Calculated properties

(La, W):ZrO₂, antipolar orthorhombic Pbca, La/(all cations) = 6.25%, W/(all cations) = 3.12% (stress-free, one quasi-random Zr29La2WO64 cell) was studied in PBEsol (remark: not checked against measurements), where its shortest edge length of the pseudo-cubic unit cell equals 5.061 angstrom, its intermediate-length cell edge in the pseudocubic setting equals 5.106 angstrom and its maximum pseudocubic lattice parameter equals 5.268 angstrom. Within r2SCAN with HSE06 band edges, Ga on Zn's site in MgZnO2 (Pmc21) (an ordered alloy, with the pure elements as reservoirs) (remark: not checked against measurements) is found to have a formation energy ΔEf with the Fermi level at the center of the bandgap of -1.67 eV and a ground-state defect charge for EF − EV = Eg/2 of 1 e. Within PBEsol, zirconium at the coincidence-lattice interface between Mo(110) and bcc Ta(110) (one solute atom per 0.63 nm², matched at 9:8 surface cells, rotated by 19.5°, Ta strained by 1.1% and 1.1%) (remark: the same calculation in r2SCAN missed its lab check; an idealized interface, with no sites tried inside the Ta; an atom of the conductor has entered the other material) is found to have a solute-induced change in the work of separation per solute atom in the Rice-Wang model, solute on the Ta side after fracture (negative = embrittling) of 0.64 eV. Within PBEsol ΔSCF on HSE06 geometries, a Ga atom (bonded to 4 O at 1.80 to 1.93 Å; 3.7 Å from the defect's centre; 0.9 Å into the amorphous HfO2 from the interface) at N on O's site with added H (charge +6; 1.2 Å into the amorphous In3GaZn2O8 from the interface) in a stack of amorphous HfO₂ film on amorphous In₃GaZn₂O₈ (remark: atoms' shifts narrowly missed their lab check; one small model of the interface; includes a wider rearrangement of the stack; atoms move off their sites; includes this model's interface dipole) is found to have a Ga 2p core-level shift with respect to the mean binding energy in the interior of a-In₃GaZn₂O₈ without the defect of 0.96 eV, a Ga 2p ΔBE (initial-state part, ref. mean BE inside a-In₃GaZn₂O₈ without the defect) of 1.04 eV and a Ga 2p final-state shift, referenced to the mean peak position in the interior of the pristine amorphous In₃GaZn₂O₈ of -0.08 eV. Li replacing Al adjacent to S replacing N in wurtzite aluminum nitride (charge +2, spin 3/2, about C3v symmetry, nucleus: Al with 3 N at 1.85 to 1.86 Å and 1 S at 2.27 Å, 3.21 Å from the atom with the most spin, mean of 3 alike) was studied in r2SCAN on HSE06 geometries (remark: the ground state is unsure; the isotropic part lacks core polarization), where its ²⁷Al Fermi contact coupling A_iso equals 0.49 MHz and its ²⁷Al dipolar hyperfine coupling b (A∥ = a_iso + 2b) equals 0.57 MHz. Within harmonic transition-state theory on optB88-vdW//rev-vdW-DF2, the reaction iPr-amd* → CH3CH(CH3)NCCH3* + CH3CH(CH3)N* on Co/Si-terminated CoSi2(110) (iPr-amd: N,N'-diisopropylacetamidinate) (remark: the same calculation in rev-vdW-DF2 missed its lab check on barriers) is found to have a log10 k_fwd (s⁻¹) at 200 °C of 5.7, a log10 k_fwd (s⁻¹) at 300 °C of 6.9, a log10 k_fwd (s⁻¹) at 400 °C of 7.7 and a common logarithm of the rate constant of the back reaction in s⁻¹ per site, at 300 °C and unit coverages of -4.4. Within LAK on r2SCAN geometries, an O atom (bonded to 1 Ga and 3 Zn; 3.79 Å from the defect) at interstitial H (charge -1; as a hydroxyl; nearest metals Zn at 2.3 Å, Zn at 2.4 Å, Zn at 2.6 Å, Zn at 2.7 Å and Ga at 3.0 Å) in amorphous Ga-Zn-O with Ga:Zn = 1:2 (remark: such values missed their lab check; a learned potential made the glass; metals trap two of the electrons, and in HSE06 such forms are almost never as stable as charge +1; includes a lasting rearrangement of the glass) is found to have a nuclear quadrupole coupling constant C_Q of ¹⁷O of 1.89 MHz. Within ωB97X-D3(BJ), the gas-phase reaction Cu(acac)2 + SiH₂Cl₂ → Cu(SiHCl₂)(acac) + Hacac (Hacac: acetylacetone (enol), acac: acetylacetonate) is found to have an entropy of the doublet transition state relative to the separated reactants at 298 K and 1 bar of -156.8 J/(mol K) and a zero-point vibrational energy contribution to the enthalpy of activation from separated reactants along the doublet path of -6.4 kJ mol⁻¹. Within r2SCAN + one-dimensional multiphonon theory with HSE06 coupling, Ag replacing Hf in HZO (HfZrO₄) (Pc) (net spin 0 μB at charge -1 and 1 μB at charge -2) (remark: the host also self-traps holes; other routes probably dominate; depends on where the coupling is taken; such values missed their lab check badly, and real capture can be far faster) is found to have a hole capture cross section by direct multiphonon emission at 300 K for the defect in charge state -2 of 2.8e-16 cm². Within HSE06, Bi replacing La in hexagonal lanthanum(III) oxide (net spin 0 μB at charge +2 and 1 μB at charge +1) (remark: one charge is never the lowest (negative U); such values missed their lab check) is found to have a Franck–Condon energy EFC in final charge state +2, from the ground-state geometry of initial charge state +1 of 1.96 eV and a Franck–Condon energy EFC in final charge state +1, from the ground-state geometry of initial charge state +2 of 1.50 eV. Within HISS, near-interfacial Ga_i defect in an a-Al₂O₃/a-InGaZn₄O₇ stack (4.6 Å into the amorphous Al2O3 from interface 2, bonded to 4 O at charge +3, bonded to 1 O at charge +1) (remark: one site in one model; a metastable level in HSE06; the same calculation in HSE06 missed its lab check) is found to have a defect level (+2/+1) above EV of a-InGaZn₄O₇ of 3.00 eV. Ti(0001) with one Ti atom 4.5 Å below the surface replaced by Zr was studied in RPBE on rescaled rev-vdW-DF2 geometries (remark: the same calculation in rev-vdW-DF2 missed its lab check on pure metals; magnetic, but relaxed without spin), where its substitutional energy of Zr at the Ti site (μ_Zr and μ_Ti from the pure solids) equals 0.18 eV.